First-principles data

Ca3CoGa3 (C2/m) by DFT-r2SCAN -> mean Bader charge (Ca) 1.33 e, mean Bader charge (Co) -0.62 e, mean Bader charge (Ga) -1.13 e
AmF$_6$Fr (R-3, rhombohedral) by r²SCAN shifted to the HSE06 gap -> onset of direct absorption at 1 per μm 4.09 eV, calculated onset above band gap 0.25 eV, onset of direct absorption at 10 per μm 5.52 eV, direct absorption at 589 nm 0.00 per μm, efficiency of an ideal solar cell 0.5 μm thick by direct absorption 0.0 %
MgRh6Ga5 (Immm) by DFT-r2SCAN -> interband ε2 (3 eV) 13, interband ε2 (5 eV) 5.1
As$_3$Bi$_4$S (Pm, monoclinic) by r²SCAN+rVV10 -> permittivity at 633 nm (ε1) -13, permittivity at 633 nm (ε2) 55
C$_{11}$H$_{12}$O$_3$ (C2, monoclinic) by DFT-HSE06 -> calculated least direct gap 3.99 eV, calculated band gap with spin-orbit coupling 3.66 eV
CrHfN$_2$ (R-3m, rhombohedral) by DFT-r2SCAN -> plasma frequency 5.55 eV, rms Fermi velocity 7.49 ×10⁵ m/s, resistivity times mean free path 12.5 ×10⁻¹⁶ Ω m², lowest plasma frequency 5.49 eV, highest plasma frequency 5.66 eV, resistivity times mean free path along best axis 12.2 ×10⁻¹⁶ Ω m²
Zr6In2H (Fm-3m) by DFT-r2SCAN -> unscreened plasma energy of free electrons 2.95 eV, lowest plasmon 15.73 eV, sunlight absorbed by an opaque piece 41 %, daylight through a 10 nm film 24 %, mean interband ε2 from 800 to 2500 nm 47
alpha-Sr2VO4 (I4/mmm) by r²SCAN+U shifted to the HSE06 gap -> refractive index at 589 nm (across c) 2.09, refractive index at 589 nm (along c) 2.21